First-principles data

Ni (nickel), (110)-oriented surface, d_slab = 4.9 Å by r2SCAN meta-GGA → E_vac − E_F 4.27 eV; vs experiment: work function = 5.04 eV (fcc, single crystal, (110) face, photoemission)